[DFT-PBEsol] Pd4Sc5Si6 in Immm: electronic DOS in a window of about ±0.4 eV centered on the Fermi energy = 0.336 states/eV per atom